Calculated properties

- NiAl(110) slab, initially bare, with N surface coverage of 4.3 atoms per square nanometre, A = 0.92 nm² per surface cell: r2SCAN+rVV10 (remark: a rebuilt layer, which a real surface needn't reach; from a provisional projection) back-bond strength as mean ICOHP after modification, intact Ni–Al bonds of surface Ni bonded to 1 added N -1.40 eV